First-principles data

With DFT-PBEsol, we obtain for Zr3HfSe8 (P-43m) a volume per atom of 23 Å3/atom.